DFT results

## hexagonal Ta₂MnFe₃ in P6₃/mmc
r2SCAN results
theoretical density: 11.97 g/cm3
energy relative to competing phases: 26 meV per atom
cohesive energy of the solid: 5.60 eV per atom
total density of states (TDOS) at E_F: 0.76 per eV per atom